First-principles data

Pb4SSeTe2 (Fmmm, no. 69) by DFT-PBEsol -> formation energy from the elements -0.4 eV per atom
SnInSbTe4, two-dimensional crystal by DFT-PBEsol -> formation energy from the elements -0.2 eV per atom
AgMnAuAsTe4 (I-4) by DFT-PBEsol -> formation energy from the elements 0.1 eV per atom
Ba2IrO4 (I4/mmm, no. 139) by SevenNet-l3i5 (machine-learned potential) -> formation energy from the elements -1.9 eV per atom
RbKMgSnTe4 (P4222, no. 93) by revTPSS (remark: doubtful: it includes the strain energy of another functional's geometry) -> formation energy from the elements -0.8 eV per atom
Mg10N4SeS3 (P1, no. 1) by DFT-HSE06 -> formation energy from the elements -1.0 eV per atom
TiTaFeCo (F-43m, no. 216) by DFT-HSE06 (remark: doubtful: it includes the strain energy of another functional's geometry) -> formation energy from the elements -0.2 eV per atom
anatase-type tin dioxide (I41/amd, no. 141) by TM -> formation energy from the elements -1.8 eV per atom [expt.: SnO2 (rutile, P42/mnm): formation enthalpy -138.8 kcal/mol, or -2.006 eV/atom]
Hf5Cr (Cmmm, no. 65) by DFT-r2SCAN -> formation energy from the elements 0.1 eV per atom
Ga4AsSb3 (I-42m, no. 121) by PET-OMat-S (machine-learned potential) -> formation energy from the elements -0.2 eV per atom
Bi2Ge3S3Te3 (R3m, no. 160) by DFT (LDA) (remark: doubtful: it includes the strain energy of another functional's geometry) -> formation energy from the elements -0.2 eV per atom
Nb2MoReSe8 (P3m1, no. 156) by r2SCAN+rVV10 -> formation energy from the elements -0.7 eV per atom
LiGaTe2 (lithium gallium telluride) (I4/mcm, no. 140) by DFT-r2SCAN -> formation energy from the elements -0.6 eV per atom
K2CaPbBr6 (Fm-3m, no. 225) by DFT-r2SCAN -> formation energy from the elements -1.8 eV per atom
BeZnPb2As4 (P1) by DFT-r2SCAN -> formation energy from the elements -0.1 eV per atom
Ti2Ta3V3 (Immm) by RPA@r2SCAN -> formation energy from the elements 0.1 eV per atom